First-principles data

PBE0-D3(BJ)//ωB97X-D3(BJ) gives the reactant complex for HN(CH₃)₂ + cyclo[OSiH₂OSiH₂OSiH₂] → CH₃N(CH₃)SiH₂OSiH₂OSiH₂OH in the gas phase (singlet; second reactant: a molecular model of a siloxane ring of three Si; surface modeled: silica) (remark: not checked against measurements) an enthalpy at 298 K relative to the separated reactants of -34.3 kJ/mol.